When the [Pd(OH)2(H2O)2] species in an aqueous medium (singlet square-planar complex) is calculated with B3LYP-D4/C-PCM with 12 explicit outer waters, the average Pd–O(hydroxide) bond length is 1.998 Å, the Pd–water bond distance (avg.) is 2.094 Å, the average number of HBs donated to the outer solvating waters is 6 and the avg. no. of H-bonds accepted from outer H₂O is 4.7.